Within r2SCAN+rVV10, the reaction MoO2Cl2 → MoO2Cl* + Cl* at a full inhibitor layer of (dimethylamino)trimethylsilane (bound by SiMe3(NMe2) + F* → C2H6N* + SiC3H9F; 2.5 per nm²), less one molecule per cell, on a-HfO2 surface covered with fluorine at 6.7 atoms/nm² (1.19 nm² cell) (remark: not checked against measurements; one patch of a glass that a learned potential made; the slab has a lower form) is found to have a TS energy relative to separated reactants of -0.63 eV, an activation energy from the adsorbed state of 0.79 eV, a TS energy on the inhibited surface relative to that on the uninhibited surface, each at its best site of 0.30 eV and an E(adsorbed products) − E(separated reactants) of -1.16 eV.

Within rev-vdW-DF2//r2SCAN+rVV10, the reaction [C2H5S]* + Ru(EtCp)2 → EtCp* + [C2H5S]Ru(EtCp) (Ru(EtCp)2 = bis(ethylcyclopentadienyl)ruthenium) at a full inhibitor layer of ethanethiol (bound by EtSH → C2H5S* + ½ H2; 5.0 per nm²), less one molecule per cell, on pristine TiN(100) (1.78 nm² cell) (remark: not checked against measurements) is found to have a reaction energy including product desorption, relative to the separated reactants of 2.63 eV.

The reaction Hf(OiPr)4 → Hf(OiPr)3* + OiPr* (Hf(OiPr)4 = tetraisopropoxohafnium) at a full inhibitor layer of aniline (bound by aniline → C6H6N* + ½ H2; 2.7 per nm²), less one molecule per cell, on clean W(110) (1.48 nm² cell, gas at 10 Pa) was studied in transition-state theory on rev-vdW-DF2//r2SCAN+rVV10 (remark: not checked against measurements; a lower path may exist; an unconfirmed saddle; the product can fall back, so it assumes a further step that takes 1 s; with estimated vibrations), where its log10 of the net rate per site in s⁻¹ at 150 °C, ignoring competing reactions equals -7.2, its log10 of the net rate per site in s⁻¹ at 250 °C, ignoring competing reactions equals -9.4 and its log10 of the net rate per site in s⁻¹ at 350 °C, ignoring competing reactions equals -10.9.

Within transition-state theory on HSE06-D3(BJ)//r2SCAN+rVV10, (cyclopentadienyl)tris(dimethylamido)hafnium adsorbed on a full inhibitor layer of (dimethylamino)dimethyl(octyl)silane (bound by SiMe2(nOct)(NMe2) + H* → SiC10H23* + C2H7N; 2.8 per nm²), less one molecule per cell, on amorphous SiO2 film surface with an areal OH density of 4.1/nm² (1.45 nm² cell) (remark: not checked against measurements; a better pose may have been missed; one patch of a glass that a learned potential made; the reference layer relaxed to a lower form; the slab has a lower form; with estimated vibrations) is found to have an activation energy for molecular desorption from the Arrhenius equation at 250 °C of 0.78 eV, a log10[k_des,mol (s⁻¹)] at 150 °C of 9.8, a log10[k_des,mol (s⁻¹)] at 250 °C of 11.6 and a log10[k_des,mol (s⁻¹)] at 350 °C of 12.8.

Within r2SCAN+rVV10, the reaction MoO2Cl2 → MoO2Cl* + Cl* at a full inhibitor layer of aniline (bound by aniline → C6H6N* + ½ H2; 4.0 per nm²), less one molecule per cell, on Ru(0001) with O adatoms occupying 25% of the hcp hollow sites in a (2×2) array (1.76 nm² cell) (remark: not checked against measurements) is found to have an E(adsorbed products) − E(separated reactants) of -2.88 eV.

Within transition-state theory on optB88-vdW//r2SCAN+rVV10, the reaction [C4H9S]* + MoCl5 → Cl* + [C4H9S]MoCl4 at a full inhibitor layer of butanethiol (bound by BuSH → C4H9S* + ½ H2; 5.9 per nm²), less one molecule per cell, on bare Cu(100) (1.01 nm² cell, gas at 10 Pa) (remark: not checked against measurements; from a constrained structure, not a true saddle; the adsorbed precursor is ionized, so this holds only at about one per cell; the reference layer relaxed to a lower form; the top may be a constrained point on the way into the layer; with estimated vibrations) is found to have an Arrhenius activation energy of the reaction from the adsorbed state at 400 °C of 0.50 eV and a log10 of the first-order rate constant for reaction of the adsorbed species, in s⁻¹, at 400 °C of 8.4.

Within rev-vdW-DF2//r2SCAN+rVV10, the reaction Hf(NMe2)4 → Hf(NMe2)3* + NMe2* (Hf(NMe2)4 = tetrakis(dimethylamido)hafnium) at a full inhibitor layer of aniline (bound by aniline → aniline*; 0.9 per nm²) on a-Al2O3 surface covered with fluorine at 7.2 atoms/nm² (1.11 nm² cell) (remark: not checked against measurements; in the adsorbed product the ligand only bridges to the surface; one patch of a glass that a learned potential made; the slab has a lower form) is found to have an E(adsorbed products) − E(separated reactants) of -1.51 eV.